Task: estimate the optB88-vdW//rev-vdW-DF2 result for an adlayer of Cp on N-terminated ε-TaN(10-11) (1.12 nm² cell) (remark: not checked against measurements).
Answer: adsorbate formation energy averaged over the layer, 0.9 nm⁻², with chemical potentials set by CH₄(g) and H₂(g) 3.67 eV, adsorbate formation energy averaged over the layer, 1.8 nm⁻², with chemical potentials set by CH₄(g) and H₂(g) 3.74 eV and adsorbate formation energy averaged over the layer, 3.6 nm⁻², with chemical potentials set by CH₄(g) and H₂(g) 3.96 eV